Simulation summary

crystal; space group; case; method; remark; result
H-covered (0001) surface of GaN; -; "reaction In(CH3)3(g) + H* → In(CH3)2* + CH4(g) (exchange with a surface group; the molecule's C atom bonds to the surface group's H atom, and the rest of the molecule stays on the surface) at a surface Ga atom, 0.75 ML H coverage, 1.05 nm² surface cell"; rev-vdW-DF2//r²SCAN+rVV10; "not checked against measurements; other bonds change too; the product isn't quite the equation's"; "reaction energy (from the separated reactants to the separated products) -0.13 eV; reaction energy (from the separated reactants to the adsorbed products, before desorption) -0.26 eV; desorption energy of the gaseous product 0.13 eV"
2H-WS2; -; Br substitutional on S; r²SCAN+rVV10 with HSE06 band edges; this method missed its lab check on levels; "zero phonon line (hole capture at charge 0) 1.15 eV; relaxation energy (hole capture at charge 0) 0.18 eV; mean phonon energy (hole capture at charge 0) 21 meV; lower bound on the Huang Rhys factor (hole capture at charge 0) 8.5; classical barrier to nonradiative capture (hole capture at charge 0) 1.32 eV; emission width at 300 K (hole capture at charge 0) 0.23 eV"
amorphous Si2N2O surface model with NH2, OH and NH groups at respective areal densities of 1.7, 3.4 and 3.4 nm⁻²; -; reaction O-H* + SiCl4 → O-SiCl3* + HCl, 1.18 nm² supercell; r²SCAN+rVV10; "this method missed its lab check on barriers; its edge-sharing tetrahedra may be unusually reactive; one patch of a glass that a learned potential made; the slab has a lower form"; "activation barrier (from the adsorbed state) 0.51 eV; transition-state energy (relative to the separated reactants) 0.06 eV"
amorphous mixed oxide of indium, gallium and zinc in the atomic proportions 10:1:1; -; "Ga atom (bonded to 5 O; 3.99 Å from the defect) at an O vacancy holding one H (charge -1; as H on metal; the missing O was bonded to 3 In and 1 Zn; nearest metals In at 1.7 Å, In at 2.0 Å, In at 2.3 Å, In at 3.5 Å and In at 3.9 Å)"; DFT-r2SCAN; "not checked against measurements; a learned potential made the glass; it may ionize in a larger cell; metals trap two of the electrons, and in HSE06 such forms are almost never as stable as charge +1; without the cell's charged background, about 0.2 eV higher per unit of positive charge; with the core hole its sign may differ"; "initial-state Ga 1s binding-energy shift (relative to its element's mean in the defect-free film) 0.30 eV; initial-state Ga 1s binding-energy shift (relative to the same atom without the defect) 0.06 eV"
SiGe (space group F-43m) doped with 3.7×10²⁰ cm⁻³ Bi occupying 1.56% of the Ge sublattice; -; neutral dopants arranged periodically in an ordered alloy, fixed undoped r2SCAN cell, without spin-orbit interaction; HSE06 on r²SCAN geometries; not checked against measurements; "number of free electrons per dopant 1; calculated band gap of the undoped host 1.092 eV"
otherwise H-covered Si(001)-2×1; -; "band of the Ge-H stretch of GeH bonded to Ge and two Si (2 modes per cell) at the reacting site after the step Cl* + H* → HCl(g) (with one atom from each of two neighbouring top atoms that aren't dimerised (GeH-Cl and GeH-H); each site atom also has an outer H), 2.4 nm² cell"; r²SCAN+rVV10; the product may have lower forms; "harmonic wavenumber (intensity-weighted mean) 2074 cm-1; anharmonic wavenumber (Morse estimate) 1993 cm-1; harmonic wavenumber with D in place of H 1476 cm-1"
bare Cu2O(111); -; Cl atom (bonded to Cu of the surface) of the adsorbed product of the step HfCl4 → HfCl3* + Cl*, coverage 0.81 per nm²; r²SCAN ΔSCF on r²SCAN+rVV10 geometries; "its lab check passed, but had no case like this; another termination may be more stable; the surface is metastable, as it has a lower form; the product may have lower forms; less sure, as electrons probably drifted into a level that the hole pulls down"; core-level Cl 2p3/2 binding energy (from the vacuum level of the adsorbate-free surface, calibrated to one measured line) 202.44 eV
bare amorphous InGaZnO4; -; N atom (bonded to 2 C and In, and to In of the surface) of intact adsorbed In(NMe2)3, coverage 0.86 per nm²; PBEsol ΔSCF on r²SCAN+rVV10 geometries; "not checked against measurements; one small patch, and a learned potential made the glass"; core-level N 1s binding-energy shift (relative to N bonded to 2 C and In in gaseous In(NMe2)3) 0.83 eV
AlN; P63mc; ordered alloy with Y on 1 of 4 Al sites, wurtzite structure, neutral Al3YN4 cell of symmetry P3m1, Y fills whole (0001) planes; DFT-r2SCAN; -; "mean lattice constant a (of the host's cell) 3.248 Å; mean lattice constant c (of the host's cell) 5.309 Å; volume change per Y atom (from the pure host) 13.9 Å³"
Si vacancy near the Si4O5N2/Si(001) interface; -; 1.8 Å on the Si side of interface 2, site bonded to 4 Si atoms; TASK; "one site in one model; one charge is only metastable; includes a wider rearrangement of the stack; the same calculation in HSE06 missed its lab check"; transition level above valence band of Si (+2/0) -0.50 eV
gaseous ScCl2I; -; name: dichloroiodoscandium; PBE0-D3(BJ)//ωB97X-D3(BJ); "not checked against measurements; probably a little low, as the bonds to iodine come out too short"; "vertical electron affinity 1.75 eV; anion vertical detachment energy 2.24 eV"
Bi on P's site in free-standing monolayer phosphorene; -; -; r²SCAN+rVV10; -; most stable charge with Fermi level in mid gap 0.00 e
second transition state in the aqueous cleavage of the Sn-N bond of Sn(OH)3-NHSn(OH)3 (a cluster model of the oxidised surface of a nitride of Sn) by HF; -; "3 further explicit waters, etchant at 1 mol/L, a path on which the metal first binds the new group; at this point: Sn-N breaks"; ωB97M-V/SMD//B3LYP-D4; -; "Sn-N Wiberg bond order (bond to the leaving group) 0.07; intrinsic atomic orbital charge on the central Sn 2.01 e; intrinsic atomic orbital charge on the leaving N -0.99 e"
isolated neutral V–Re diatomic system; -; ΔE = E_pair − ΣE_atom, lowest electronic state identified; scalar-relativistic PBE0; "not checked against measurements; lacks spin-orbit coupling, which matters here"; "interaction energy (1 Å apart) 122.7 eV; interaction energy (1.1 Å apart) 70.47 eV; interaction energy (1.2 Å apart) 39.15 eV; interaction energy (1.3 Å apart) 20.37 eV; interaction energy (1.4 Å apart) 9.394 eV; interaction energy (1.5 Å apart) 3.264 eV"
gas-phase dissociation ZrCl4(py) → ZrCl4 + pyridine; -; py: pyridine; PBE0-D3(BJ)//ωB97X-D3(BJ); not checked against measurements; bond dissociation energy at 0 K 0.96 eV
gaseous SnBrI3; -; name: bromotriiodotin; r²SCAN-D4//ωB97X-D3(BJ); not checked against measurements; "vertical ionization energy 9.12 eV; adiabatic ionization energy 9.13 eV; adiabatic electron affinity 2.93 eV"
amorphous mixed oxide of indium, gallium and zinc in the atomic proportions 2:1:3; -; metal with the most spin at an O vacancy (charge +1); DFT-r2SCAN; "not checked against measurements; a learned potential made the glass; this method's Ga and In couplings were 30 to 70% too small in two measured radicals; the isotropic part lacks core polarization; such forms are almost never the stable ones; some sites may ionize in a larger cell; some sites aren't minima in HSE06"; "isotropic ¹¹⁵In hyperfine coupling (mean over 10 sites where that is In) 3309 MHz; isotropic ¹¹⁵In hyperfine coupling (lowest of 10 sites where that is In) 2050 MHz; isotropic ¹¹⁵In hyperfine coupling (highest of 10 sites where that is In) 4747 MHz; scatter (1σ) of the isotropic ¹¹⁵In hyperfine coupling (over 10 sites where that is In) 865 MHz"
AuAl2; Fm-3m; interstitial Cl, most stable site, Cl next to 4 Al and 1 Au, host Au displaced off the lattice sites, Cl taken from HCl with release of H2; DFT-r2SCAN; not checked against measurements; "solution energy (without zero-point energy) 3.21 eV; solution energy (with zero-point energy) 3.19 eV"
Al(C2H5)2F adsorbed on the Al-terminated Al3Ta(110) surface; -; -; optB88-vdW//rev-vdW-DF2; the same calculation in rev-vdW-DF2 missed its lab check on binding energies; "harmonic free energy of adsorption at 10 Pa (200 °C) -0.30 eV; harmonic free energy of adsorption at 10 Pa (300 °C) -0.01 eV; harmonic free energy of adsorption at 10 Pa (400 °C) 0.29 eV"
CaMg2; P63/mmc; r2SCAN structure; LAK + Boltzmann transport with a constant relaxation time; the same calculation in r2SCAN missed its lab check on Hall coefficients for a constant mean free path; "ordinary weak-field Hall coefficient at 295 K (negative if electron-like) (field along a) 3.81 ×10⁻¹⁰ m³/C; ordinary weak-field Hall coefficient at 295 K (negative if electron-like) (field along c) 1.89 ×10⁻¹⁰ m³/C; ordinary weak-field Hall coefficient at 295 K (negative if electron-like) (averaged over directions) 3.17 ×10⁻¹⁰ m³/C"
amorphous Si3N4 surface with 4.3 NH2 nm⁻² and 4.3 NH nm⁻²; -; "reaction [C4H10N]H* + Hf(NMe2)4 → [C4H10N]Hf(NMe2)3* + HNMe2 (Hf(NMe2)4 = tetrakis(dimethylamido)hafnium) at a full inhibitor layer of butylamine (bound by BuNH2 → C4H11N*; 1.7 per nm²), 1.16 nm² supercell"; r²SCAN+rVV10; "an unconfirmed saddle; one patch of a glass that a learned potential made; other bonds change too; the slab has a lower form"; "Bader charge of the reacting H atom at the transition state 0.47 e; Bader charge of the reacting Hf atom at the transition state 2.46 e"
Ba3Hg10In; #71; r2SCAN-optimized geometry with lattice parameters a < b < c; DFT-HSE06; -; ballistic conductance per area (across the (111) plane) 0.290 ×10¹⁵ S/m²
isolated neutral O–Ne diatomic system; -; in the lowest electronic state located; scalar-relativistic r²SCAN; -; "highest occupied orbital energy (1.3 Å apart) -6.84 eV; highest occupied orbital energy (1.4 Å apart) -7.19 eV; highest occupied orbital energy (1.5 Å apart) -6.87 eV; highest occupied orbital energy (1.6 Å apart) -7.10 eV; highest occupied orbital energy (1.8 Å apart) -7.45 eV; highest occupied orbital energy (2 Å apart) -7.66 eV"
gas-phase OH⁺ formation via e⁻ + VO2(OH) → VO2 + OH⁺ + 2e⁻; -; -; r²SCAN-D4//ωB97X-D3(BJ); not checked against measurements; thermochemical threshold energy at 0 K 17.73 eV